DFT results

Within LAK ΔSCF on r2SCAN geometries, a Zn atom (neighbours O at 1.96, 1.96, 1.96, 2.06 and 2.50 Å; nearest metal Ga at 2.95 Å) in low-density non-crystalline InGaZnO₄ (mass density 5.53 g/cm³) (non-defective cell, melt-quench realization 8) (remark: not checked against measurements; a learned potential made the glass) is found to have a Zn 2p core-level shift (CLS) from the mean Zn binding energy in the pristine film of -0.32 eV.